| Formula | Space group | Theory | Remark | Result |
|---|---|---|---|---|
| SrThBr6 | Pmma, No. 51 | r2SCAN+D3(BJ) | - | orientationally averaged effective hole mass (harmonic average) 1.381 m₀ |
| FePd3Cu | Cmcm, No. 63 | MS-B86bl | doubtful: it includes the strain energy of another functional's geometry | E_form -0.16 eV atom⁻¹ |